DFT results

NaSrCuF$_6$ (space group P312) / r²SCAN / largest on-site spin moment 1.242 μ_B
UNa$_{2}$F$_{6}$ (space group P-3, No. 147) / PBEsol (remark: doubtful) / largest on-site spin moment 1.650 μ_B
Li$_3$NdBi$_2$(10$\bar{1}$0) surface (space group P$\bar{3}$m1), 8.1 Å thin film / PBEsol / largest on-site spin moment 3.332 μ_B
Tl$_2$ReCl$_6$(111) surface (space group Fm$\bar{3}$m), 5.6 Å thin film / PBEsol (remark: not the ground state) / largest on-site spin moment 1.877 μ_B
hexagonal perovskite Ba$_5$Ta$_4$O$_{15}$, Na$_{\mathrm{Ba}}$ center (site 1 of 3), 1/5 substitution / HLE17 / largest on-site spin moment 0.079 μ_B
strontium iodide (space group Pbca), Te$_{\mathrm{I}}$ center (3-fold site), 1/16 substitution / AM05 (remark: doubtful: differences from other cells or methods may come from unequal k-meshes, smearings or other settings) / largest on-site spin moment 0.816 μ_B
Cu2MnSiS4 (space group I-42m), (100) surface, 7.9 Å film / HISS / largest on-site spin moment 4.369 μ_B
β-cobalt(II) pyrophosphate(110) surface, 15.0 Å thin film / r²SCAN (remark: doubtful: the cell isn't fully relaxed) / largest on-site spin moment 2.682 μ_B